Task: estimate the HSE06 result for Zn2PdO4 (zinc palladium oxide) (space group Imma).
Answer: computed bandgap 1.52 eV

Q: What does HSE06 give for NaTaBr6 (sodium tantalum bromide) (space group R-3)?
A: The computed bandgap is 2.88 eV.

Task: estimate the HSE06 result for TmTbS2Cl2 (space group Pmm2) (remark: 4f levels left out).
Answer: computed bandgap 3.80 eV

Task: estimate the HSE06 result for Na2SrAg2Sb2 (space group R-3m).
Answer: computed bandgap 0.39 eV

Task: estimate the HSE06 result for LiMn5CoP4 (lithium manganese cobalt phosphide) (space group Amm2).
Answer: computed bandgap 0.00 eV

Q: What does r2SCAN give for intermetallic HfPdGa2 (space group P4/mmm)?
A: The computed bandgap is 0.00 eV.

Q: What does r2SCAN give for intermetallic MnRhIr6 (space group P4/mmm)?
A: The computed bandgap is 0.00 eV.

Task: estimate the HSE06 result for BaNiF5 (barium nickel fluoride) (space group Immm).
Answer: computed bandgap 3.98 eV

Task: estimate the r2SCAN result for intermetallic MgRuPtGa (space group F-43m).
Answer: computed bandgap 0.00 eV

Task: estimate the HSE06 result for SnSHI (space group C2/m).
Answer: computed bandgap 2.06 eV

Task: estimate the HSE06 result for C11H14N2O (space group C2/c).
Answer: computed bandgap 5.12 eV

Q: What does r2SCAN give for PbK2As2O7 (space group R32)?
A: The computed bandgap is 3.65 eV.